First-principles data

At the PBEsol level, Sn5Se4Te in Immm shows a volume per atom of 27.3 A^3/atom.